DFT results

Calculations on M'-YTaO4 (P2/c) with DFT (PBE) yield a relative energy E_rel (reference: C2/m structure) of -53.22 meV per atom.
Calculations on orthorhombic HfZrO4 (HZO) (Cmmm) with DFT (PBEsol) yield a relative energy E_rel (reference: C2/m structure) of 20.32 meV per atom.
Calculations on CuAu-ordered GaAlN2 with SCAN (remark: doubtful: it includes the strain energy of another functional's geometry) yield a relative energy E_rel (reference: C2/m structure) of -186.6 meV per atom.
With PET-OMAD-S (machine-learned potential), we obtain for rhombohedral Mg1 O2 Zn1 (R-3m) a relative energy E_rel (reference: C2/m structure) of 5.14 meV per atom.
With PBE+D3(BJ), we obtain for cubic BiS2 (bismuth disulfide) (Pa-3) a relative energy E_rel (reference: C2/m structure) of 294.4 meV per atom.
Calculations on rutile niobium dioxide with AM05 (remark: doubtful: it includes the strain energy of another functional's geometry) yield a relative energy E_rel (reference: C2/m structure) of 1.79 meV per atom.
Calculations on hexagonal gadolinium oxide (P-3m1) with DFT (r2SCAN) (remark: doubtful: it includes the strain energy of another functional's geometry) yield a relative energy E_rel (reference: C2/m structure) of 10.32 meV per atom.
With DFT (r2SCAN), we obtain for cubic Ni1 Pd1 (Pm-3m) (remark: doubtful: it includes the strain energy of another functional's geometry) a relative energy E_rel (reference: C2/m structure) of 47.36 meV per atom.
Calculations on tetragonal SrRuO3 (SRO) (I4/mcm) with SevenNet-l3i5 (machine-learned potential) yield a relative energy E_rel (reference: C2/m structure) of -25.09 meV per atom.
With revPBE, we obtain for monoclinic Nb1 O8 Ti3 (P2/m) a relative energy E_rel (reference: C2/m structure) of -1.51 meV per atom.
With LAK, we obtain for LiNbO3-type zinc metatitanate (remark: doubtful: it includes the strain energy of another functional's geometry) a relative energy E_rel (reference: C2/m structure) of -69.31 meV per atom.
Calculations on orthorhombic VO2 (vanadium dioxide) (Pnma) with DFT (r2SCAN) (remark: doubtful: it includes the strain energy of another functional's geometry) yield a relative energy E_rel (reference: C2/m structure) of 41.58 meV per atom.
Calculations on orthorhombic AlTaO4 (aluminum tantalate) (Cmmm) with DFT (r2SCAN) (remark: doubtful: it includes the strain energy of another functional's geometry) yield a relative energy E_rel (reference: C2/m structure) of 48.82 meV per atom.
Calculations on beta-Bi2Pd with DFT (PBE) (remark: doubtful: it includes the strain energy of another functional's geometry) yield a relative energy E_rel (reference: C2/m structure) of 26.37 meV per atom.
With r²SCAN+D3(BJ), we obtain for rhombohedral As2 Se1 Te2 (R3m) (remark: doubtful: it includes the strain energy of another functional's geometry) a relative energy E_rel (reference: C2/m structure) of -27.25 meV per atom.
With DFT (PBE), we obtain for cubic Bi (bismuth) (Im-3m) (remark: doubtful: it includes the strain energy of another functional's geometry) a relative energy E_rel (reference: C2/m structure) of 79.71 meV per atom.